rev-vdW-DF2//r²SCAN+rVV10 gives the reaction [C2H3O2]* + Hf(NO3)4 → NO3* + [C2H3O2]Hf(NO3)3 at a full inhibitor layer of acetic acid (bound by AcOH + OH* → C2H3O2* + H2O; 3.4 per nm²) on amorphous SiO<sub>2</sub> with 4.1 OH/nm² (supercell area of 1.45 nm²) (remark: not checked against measurements; an unconfirmed saddle; one patch of a glass that a learned potential made; the slab has a lower form) a transition-state energy (relative to the separated reactants) of 0.61 eV and an activation barrier (from the adsorbed state) of 1.87 eV.